Calculated properties

| Crystal | Symmetry | Case | Theory | Remark | Result |
|---|---|---|---|---|---|
| amorphous In-Zn-O with In:Zn = 1:1 | - | In atom (bonded to 6 O; 3.58 Å from the defect) at an O vacancy holding one H (charge +1; as H on metal; the missing O was bonded to 2 In and 2 Zn; nearest metals Zn at 1.9 Å, In at 2.1 Å, Zn at 2.6 Å, In at 3.0 Å and In at 3.6 Å) | LAK on r2SCAN geometries | such values missed their lab check, which had only other elements; a learned potential made the glass | ¹¹⁵In nuclear quadrupole coupling constant (C_Q) -229 MHz |
| a-InGaZnO4 with 6.9 surface OH sites per nm² | - | band of the bend of OH bonded to Ga and In (the highest in wavenumber of 3 such; one mode per cell) at the reacting site after the step O-H* + O-SiH2(NEt2)* → (O)2SiH2* + HNEt2 (earlier: SiH2(NEt2)2 binds at O-H and loses NEt2 as HNEt2), lateral cell size 1.2 nm² | DFT-PBEsol | not checked against measurements; one small patch, and a learned potential made the glass; the product may have lower forms; rough, from few k-points | in-plane IR intensity per cell (x + y) 120 km/mol |
| hydroxylated α-Al2O3(0001), with 15.3 bridging OH per nm² | - | those unreacted O-H bonds that were held in place (17 per cell) around the step O-H* + SiCl4 → O-SiCl3* + HCl, 1.4 nm² cell | finite-field PBEsol | not checked against measurements; the product may have lower forms; each bond is taken as a local mode | total stretching-mode intensity IIR after the reaction step (surface-normal field) 86 km/mol |
| amorphous In-Ga-O with In:Ga = 1:1 | - | O atom (bonded to 1 In and 2 Ga; 2.69 Å from the defect) at an O vacancy holding one H (charge -1; as H on metal; the missing O was bonded to 1 In and 2 Ga; nearest metals Ga at 1.7 Å, In at 2.0 Å, Ga at 3.0 Å, Ga at 3.5 Å and Ga at 3.5 Å) | DFT (r2SCAN) | not checked against measurements; a learned potential made the glass; it may ionize in a larger cell; metals trap two of the electrons, and in HSE06 such forms are almost never as stable as charge +1; includes a lasting rearrangement of the glass; without the cell's charged background, about 0.2 eV higher per unit of positive charge; with the core hole its sign may differ | O 1s binding energy shift without final-state effects, relative to the O average in the defect-free film 0.62 eV; change in the atom's initial-state O 1s binding energy on introducing the defect 0.48 eV |
| amorphous-phase Hf2Si2O5N2 | - | reaction Si-O + H2 → Si-H + H-O of one molecule with one Si-O bond, at one 1.63 Å bond picked for a low product, with the attacked Si bonded to 1 O and 3 N, and the leaving O to 1 Si and 2 Hf at angles of 123° and 126° to the bond | transition-state theory on r2SCAN+rVV10 | not checked against measurements; a learned potential made the glass; the highest of 2 saddles; a higher saddle may lie on the way; no tunnelling or back reaction | log10(A/s⁻¹) at 25 °C (ZPE term included in A) 9.7; log10(A/s⁻¹) at 400 °C (ZPE term included in A) 10.9; log10(A/s⁻¹) at 900 °C (ZPE term included in A) 11.2 |
| clean Ru(0001) single-crystal surface | - | ordered monolayer of the thiol C6HF5S (R-SH → RS* + ½ H2, R = pentafluorophenyl), coverage 3.97 molecules nm⁻², 2 per surface cell | rev-vdW-DF2 | this kind of calculation missed its lab check | monolayer thickness (top atom of the uncoated surface to top atom of the molecules, excluding H) 7.7 Å |
| the product complex of the gas-phase ligand exchange SiHCl3 + Ga(CH3)3 → SiHCl2CH3 + Ga(CH3)2Cl | - | singlet | ωB97X-D3(BJ) | - | d(Si–Cl) for the bond broken by the reaction 3.46 Å; Mayer bond order for the silicon–chlorine bond that undergoes cleavage in the reaction 0.05; d(Ga–C) for the bond broken by the reaction 4.07 Å; Mayer bond order for the gallium–carbon bond that undergoes cleavage in the reaction 0.00; silicon–carbon distance for the bond that the reaction forms 1.84 Å; MBO(Si–C) for the bond formed during the reaction 1.17 |
| CH2NCCH adsorbed on the Al/Cu-terminated (101) surface of θ-CuAl2 | - | - | optB88-vdW//rev-vdW-DF2 | the same calculation in rev-vdW-DF2 missed its lab check on binding energies | harmonic free energy of adsorption at 10 Pa and 200 °C -1.19 eV; harmonic free energy of adsorption at 10 Pa and 300 °C -0.89 eV; harmonic free energy of adsorption at 10 Pa and 400 °C -0.60 eV |
| β-ZrF4 (-111) surface | - | ligand transfer F* + SnCl4 → Cl* + SnFCl3, which hands Cl to a top Zr atom (originally bonded to 6 F), lateral cell area of 1.80 nm² | ωB97M-V//r2SCAN+rVV10 | not checked against measurements | reactant adsorption energy before reaction (negative means binding) -0.58 eV; ΔE (separated reactants → separated products) 0.65 eV; energy of the adsorbed products relative to the separated reactants, before desorption -0.27 eV; desorption energy of the volatile product 0.92 eV |
| gaseous Ni(MeCp) | - | name: (methylcyclopentadienyl)nickel | binary-encounter-Bethe (BEB) theory on G0W0 levels//ωB97X-D3(BJ) | not checked against measurements | electron-impact ionisation rate coefficient for Maxwellian electrons at kT = 2 eV 1.2e-15 m³/s; electron-impact ionisation rate coefficient for Maxwellian electrons at kT = 3 eV 6.5e-15 m³/s; electron-impact ionisation rate coefficient for Maxwellian electrons at kT = 5 eV 3.3e-14 m³/s; electron-impact ionisation rate coefficient for Maxwellian electrons at kT = 10 eV 1.5e-13 m³/s |
| gas-phase product complex Zr(N(CH3)2)3(SiH3)·HN(CH3)2 from the silylation Zr(N(CH3)2)4 + SiH4 | - | singlet spin state | ωB97X-D3(BJ) | - | d(Zr–N) for the bond broken by the reaction 2.50 Å; Mayer bond order for the zirconium–nitrogen bond that undergoes cleavage in the reaction 0.27; d(H–Si) for the bond broken by the reaction 3.14 Å; Mayer bond order for the hydrogen–silicon bond that undergoes cleavage in the reaction 0.00; zirconium–silicon distance for the bond that the reaction forms 2.76 Å; MBO(Zr–Si) for the bond formed during the reaction 0.86 |
| amorphous HfOF2 model | - | reaction Hf* + 4 F* + 3 SiI4(g) → Hf vacancy + HfFI3(g) + 3 SiFI3(g) at a top Hf atom (originally bonded to 6 F), lateral cell area of 1.39 nm² | ωB97M-V//r2SCAN+rVV10 | r2SCAN+rVV10 missed its lab check on which materials etch; one site of one small amorphous model | net reaction energy per atom removed 2.35 eV |
| CO(ads) → C(ads) + O(ads) on Rh(100) | - | - | rev-vdW-DF2 | not checked against measurements | ΔrE for separately adsorbed species 0.24 eV |
| amorphous Ga-Zn-O with Ga:Zn = 2:1 | - | O atom (bonded to 2 Ga and 1 Zn; 2.63 Å from the defect) at an O vacancy holding one H (charge -1; as H on metal; the missing O was bonded to 3 Ga; nearest metals Ga at 1.5 Å, Ga at 1.7 Å, Ga at 2.1 Å, Zn at 3.6 Å and Ga at 3.6 Å) | LAK on r2SCAN geometries | such values missed their lab check; a learned potential made the glass; metals trap two of the electrons | ¹⁷O C_Q 6.09 MHz |
| loss of one H atom from adsorbed CH3NC(CH3)NCH to the Al/Ru-terminated RuAl(110) surface, leaving CH2NC(CH3)NCH* and H* | - | - | rev-vdW-DF2 | this method missed its lab check | activation energy from the adsorbed reactant 0.68 eV |
| monoclinic HfO2 | P21/c | Ba on Hf's site next to Si on Hf's site, charge -2 | DFT (r2SCAN) | - | Bader charge on a single O atom at 3.2 Å from the defect centre, the higher of 2 distinct values there -1.33 e; O Bader charge (one atom, 3.3 Å from the defect center) -1.33 e; O Bader charge (one atom, 3.4 Å from the defect center) -1.29 e; Bader charge of one O atom 3.5 Å from the defect center (lower value of the 2 types at that distance) -1.48 e; Bader charge on a single O atom at 3.5 Å from the defect centre, the higher of 2 distinct values there -1.28 e; O Bader charge (one atom, 3.6 Å from the defect center) -1.28 e |
| interstitial O near the interfaces of HfO2 over SiO2 on Si(110) | - | 3.3 Å into the Si from interface 1, the upper (110) face of Si against SiO2, bonded to 2 Si at charge 0, Fermi level at the VBM of Si, against O2 molecules | HISS | one site in one model; not checked against measurements | formation energy of the 0 charge state -3.11 eV |
| HfSi2 | Cmcm | C49 structure, axes c < a < b, in tension along [010], other stresses relaxed | DFT (r2SCAN) | - | volume change at 30% tensile strain 13.2 % |
| a-SiO2 with 4.1 surface OH sites per nm² | - | band of the Si-O stretch of O bonded to Hf and Si (the lower in wavenumber of 2 such; one mode per cell) at the reacting site after the step (O)2Hf(NEtMe)2* + H2O → (O)2Hf(NEtMe)(OH)* + HNEtMe (earlier: Hf(NEtMe)4 binds at O-H and loses NEtMe as HNEtMe, then the grafted group loses NEtMe as HNEtMe to another O-H), lateral cell size 1.5 nm² | DFT-PBEsol | such values missed their lab check in r2SCAN+rVV10; one small patch, and a learned potential made the glass; the product may have lower forms | ω_harm 970 1/cm |
| monoclinic ZrO2 | P21/c | Nb on Zr's site next to Sr on Zr's site, charge 0, spin 1/2, about C1 symmetry, nucleus: Zr with 7 O at 2.03 to 2.48 Å, 2.04 Å from the atom with the most spin | DD-PBE0 on HSE06 geometries | this charge is never the stable one; the isotropic part lacks core polarization | Zr-91 spin-dipolar hyperfine constant A_dip (A∥ = A_iso + 2A_dip) 0.75 MHz |
| missing indium atom near the interface of In0.5Ga0.5As coherently grown on InP(001) | - | 3.7 Å into the InP from interface 1, at a site bonded to 4 P, Fermi level at the VBM of In0.5Ga0.5As, against tetragonal In | hybrid DFT (HSE06) | one site in one model; the defect moves or rebonds away from this site; not converged with the cell's size; a hybrid's energy for a metal is a doubtful reference; not checked against measurements | formation energy of the -1 charge state 4.49 eV |
| reaction CoCp(CO)2* → Co(cyclo[CCHCHCHCH])(CO)2* + H* on Co/Si-terminated CoSi(100) precovered with 6.4 Cl per nm² | - | simulation cell of 1.56 nm² in the surface plane | RPBE//rev-vdW-DF2 | - | ΔΔE_TS (covered − clean, each vs. gas phase) 2.41 eV |
| a single Co adatom on two layers of pseudomorphic Ag on Mo(110) | - | - | r2SCAN+rVV10 | not checked against measurements; a lower site may have been missed; a lower route may have been missed; the added element's arrangement is assumed | activation energy for adatom hopping in the second easiest direction 0.394 eV; energy barrier for the exchange mechanism with a surface atom 0.762 eV |
| amorphous Ga-Zn-O with Ga:Zn = 5:1 | - | Ga atom (bonded to 4 O at 1.85 to 1.86 Å), pristine, quenched model 7 | HSE06 on r2SCAN geometries | such values missed their lab check; a learned potential made the glass | ⁷¹Ga quadrupolar coupling constant C_Q -9.5 MHz |
| Cr adatom on Ir(100) | - | - | r2SCAN+rVV10 | this method missed its lab check on metal adatoms; functionals disagree on its spin | E_ads (vs. isolated atom, negative = bound) -4.311 eV |
| additional zinc atom in the amorphous ZrSiO4 matrix | - | midgap Fermi level | HSE06 on r2SCAN geometries | not checked against measurements; a learned potential made the glass | ground-state charge state 2 e |
| AuAl2 | Fm-3m, cubic | Os_{Au} | PBEsol on r2SCAN geometries | not checked against measurements | solution energy of Os relative to bulk Os and bulk Au 0.77 eV |
| amorphous-phase HfAl2O5 | - | one H2 molecule | rev-vdW-DF2 on r2SCAN+rVV10 geometries | not checked against measurements; a learned potential made the glass; for the intact gas, which may also react with the glass; may be too low, as a cell with no path isn't counted; in some cells one of the path's saddles is unconfirmed, so the barrier may be too low | 4-cell median of the bottleneck energy on the easiest permeation path through the glass, relative to the permeant in vacuum 1.77 eV; migration barrier from the lowest-energy site to the highest saddle point on the most favorable path through the glass, median across 4 simulation cells 1.46 eV |
| near-interface Si vacancy at nitrided SiO2 on the polar faces of 4H-SiC | - | 5.8 Å into the 4H-SiC from interface 1, the Si face, (0001), of 4H-SiC against nitrided SiO2, at a site bonded to 4 C | DFT (r2SCAN) | one site in one model; a metastable level in HSE06; the defect moves or rebonds away from this site; includes a wider rearrangement of the stack; the same calculation in HSE06 missed its lab check | thermodynamic charge-state transition energy (+1/-1) measured from the valence band top of 4H-SiC 1.54 eV |
| diamond-cubic Ge | Fd-3m | P on Ge's site next to S on Ge's site, at the measured lattice, charge +1, C3v symmetry, local vibrational mode: the highest of 2, 2-fold degenerate | DFT (r2SCAN) | - | harmonic vibrational wavenumber 357 1/cm; vibrational wavenumber in the harmonic approximation using a cell with 64 sites and a single k point 353 1/cm |
| amorphous 3:1:1 indium-gallium-zinc oxide | - | Ga atom (neighbours O at 1.83, 1.84, 1.92 and 2.01 Å; H at 1.79 Å; nearest metal Ga at 2.99 Å; 1.79 Å from the defect) at an O vacancy with one H 2.1 Å away (charge -1; as H on metal; the missing O was bonded to 1 In and 3 Zn; the metals nearest to the vacant site are Zn at 1.6 Å, Zn at 1.9 Å, In at 2.0 Å, Zn at 2.7 Å and Zn at 3.3 Å) | DFT (r2SCAN) | not checked against measurements; a learned potential made the glass; it may ionize in a larger cell; metals trap two of the electrons, and in HSE06 such forms are almost never as stable as charge +1; without the cell's charged background, about 0.2 eV higher per unit of positive charge; with the core hole its sign may differ | Ga 1s binding energy shift without final-state effects, relative to the Ga average in the defect-free film -0.05 eV; change in the atom's initial-state Ga 1s binding energy on introducing the defect -0.17 eV |
| one additional F atom incorporated in an amorphous Ta50C25N25 matrix | - | ZPE-uncorrected, 2.03, 2.11 and 2.18 Å from nearby tantalum atoms, at the highest TS of one cell's lowest-barrier percolating path | DFT (r2SCAN) | not checked against measurements; for H in metallic glasses such barriers are mostly above the measured ones; a learned potential made the glass | overall activation barrier per atom for permeation from F2 in the gas phase -1.10 eV; diffusion energy barrier 2.66 eV |